Simulation summary

Al/Rh-terminated RhAl(110) with adsorbed Al(C2H5)3Cl was studied in r2SCAN+rVV10//rev-vdW-DF2 (remark: the same calculation in rev-vdW-DF2 missed its lab check), where its E_form using solid Al and CH4, HCl and H2 gases as references equals 2.19 eV. Within r²SCAN, an In atom (bonded to 6 O at 2.10 to 2.36 Å) in amorphous In-Ga-Zn oxide (In:Ga:Zn = 10:1:1) (defect-free, quenched sample 4) (remark: such values missed their lab check, which had only other elements; a learned potential made the glass) is found to have a C_Q (e²qQ/h) of ¹¹⁵In of -237 MHz and an electric-field-gradient (EFG) asymmetry η of 0.37. Ge-H bond breaking in Ge(OH)3-H (etch species: HF2⁻, solvent: water) (explicit solvation by 3 further H2O, 1 mol dm⁻³ etchant, by an associative mechanism) was studied in r2SCAN-D4/SMD//B3LYP-D4 (remark: this method missed its lab check; ωB97M-V's barriers for Ge and SiGe are far above those from measured etch rates), where its Gibbs free energy barrier at 25 °C (largest rise from the reactants or any preceding minimum) equals 87.7 kJ/mol and its lg(k/s⁻¹) per bond from Eyring theory at 25 °C and c(etchant) = 1 mol/L equals -2.6. Within r2SCAN+rVV10, the reaction Cl* + H* → HCl(g) (recombinative desorption) at the two atoms of one dimer (Si-Cl and Si-H) on Cl/Si(001)-(2×1), Cl-covered everywhere but the reaction site (A = 2.36 nm² per surface cell) (remark: this method missed its lab check on barriers; the saddle may be that of another motion) is found to have an energy barrier of 2.61 eV, a reverse activation barrier measured from the adsorbed final state of 0.13 eV and an overall kinetic barrier for reaction and desorption (largest cumulative climb between any state and a later one) of 3.04 eV.